Simulation summary

We ran r²SCAN on HSE06 geometries on the Si-vacancy pair (Si_{Ga}–V_{Ga}) in wurtzite gallium mononitride in No. 186 (charge -1, spin 1/2, about C1 symmetry, nucleus: Ga with 4 N at 1.92 to 1.95 Å, 1.93 Å from the atom with the most spin) and found that its ⁶⁹Ga nuclear quadrupole coupling eQV_zz/h is -11.9 MHz and its Voronoi spin population of the atom is -0.004 electrons.